orthorhombic Pr2Pt3Si5 (space group Ibam) by r2SCAN meta-GGA → interband contribution to ε_2 at 0.5 eV 53, interband contribution to ε_2 at 0.75 eV 39, interband contribution to ε_2 at 1 eV 31, interband contribution to ε_2 at 1.25 eV 27, interband contribution to ε_2 at 1.5 eV 21, interband contribution to ε_2 at 2 eV 18
tetragonal ScPd2Pt (space group P4/mmm) by r2SCAN meta-GGA → Pd–Pt nearest-neighbor distance 2.81 Å, Sc–Pd nearest-neighbor distance 2.81 Å
tetragonal Ca2Pd4AuSn3 (space group P-4m2) by r2SCAN meta-GGA (remark: metallic, and in good metals electrons carry most of the heat) → B/G 8.00, v_l 3.41 km s⁻¹, shear sound velocity 1.11 km s⁻¹, Debye velocity 1.27 km s⁻¹, characteristic Debye temperature Θ 136 K, minimum lattice thermal conductivity κ_min 0.41 W/(m·K)
Sc4Ir3Zn (space group I4/mmm) by r2SCAN meta-GGA → compression modulus 151 GPa
tetragonal YZrCu2 (space group P4/mmm) by r2SCAN meta-GGA → average volume per atom 19 Å^3/atom
orthorhombic CsMgPdF6 (space group Imma) by r2SCAN meta-GGA → formation enthalpy -2.7 eV per atom
rhombohedral K4CdP2 (space group R-3m) by GW (G0W0 from r2SCAN) → theoretical energy gap 2.0 eV
tetragonal RuRh6Pd (space group P4/mmm) by r2SCAN meta-GGA → interband contribution to ε_2 at 3 eV 17, interband contribution to ε_2 at 5 eV 4.1
orthorhombic V5Cr6Mn (space group Cmmm) by r2SCAN meta-GGA → V 3d partial density of states at the Fermi level per eV per V atom 0.78, Cr 3d partial density of states at the Fermi level per eV per Cr atom 0.44, Mn 3d partial density of states at the Fermi level per eV per Mn atom 0.18
trigonal RaCa2As2 (space group P-3m1) by HSE06 hybrid DFT → theoretical energy gap 2.1 eV
tetragonal DyFe2B2 (space group I4/mmm) by r2SCAN meta-GGA → resistivity–mean free path product along the worst axis 19.6 ×10⁻¹⁶ Ω m², transport spin polarisation 74 %
tetragonal ScMo (space group P4/nmm) by r2SCAN meta-GGA → real part of the relative permittivity at 633 nm 0.28, Im(ε) at 633 nm 23
Cs2SnIBr5 (space group I4mm) by r2SCAN+rVV10 → average volume per atom 36 Å^3/atom
cubic HfZrMoCu (space group F-43m) by r2SCAN meta-GGA → theoretical electronic band gap E_g with SOC included 0.00 eV
double perovskite Sr2YbNbO6 by r2SCAN meta-GGA → formation enthalpy -3.3 eV per atom
cubic Ta4Co2C (space group Fd-3m) by r2SCAN meta-GGA → average Bader volume of Ta 14.6 Å³, average Bader volume of Co 14.4 Å³, average Bader volume of C 11.1 Å³
monoclinic Cs2Pa2PuTe6 (space group C2/m) by r2SCAN+rVV10 → avg. Bader charge (Cs) 0.78 e, avg. Bader charge (Pa) 1.89 e, avg. Bader charge (Pu) 1.50 e, avg. Bader charge (Te) -1.14 e
monoclinic KAuGeS3 (space group P21/c) by r2SCAN+rVV10 → germanium 4p occupation number per atom 2.2, sulfur 3p occupation number per atom 4.7, DOS-weighted average of E − E_VBM over occupied S 3p states -2.38 eV
monoclinic PtAuZn4 (space group C2/m) by r2SCAN meta-GGA → interband contribution to ε_2 at 3 eV 6.3, interband contribution to ε_2 at 5 eV 4.2
tetragonal RbLiMnSe2 (space group I-4m2) by r2SCAN+rVV10 → average volume per atom 25 Å^3/atom
monoclinic Y2Nb4Al3C3 (space group C2/c) by r2SCAN meta-GGA → avg. Bader charge (Y) 1.65 e, avg. Bader charge (Nb) 1.09 e, avg. Bader charge (Al) -0.67 e, avg. Bader charge (C) -1.89 e
orthorhombic BaNiF4 (barium nickel tetrafluoride) (space group Cmc21) by r2SCAN+U → elastic modulus c44 21.0 GPa, elastic modulus c55 45.2 GPa, elastic modulus c66 29.2 GPa
trigonal Zr2Ni3CuIn2 (space group P3m1) by r2SCAN meta-GGA → CIELAB lightness L* 76, colour parameter a* -3, b* (CIELAB color) 0.00, CIELAB chroma 3
triclinic Mg4In3Sn2 (space group P-1) by r2SCAN meta-GGA (remark: metallic, and in good metals electrons carry most of the heat) → B/G 3.29, v_l 3.53 km s⁻¹, shear sound velocity 1.64 km s⁻¹, Debye velocity 1.85 km s⁻¹, characteristic Debye temperature Θ 192 K, minimum lattice thermal conductivity κ_min 0.46 W/(m·K)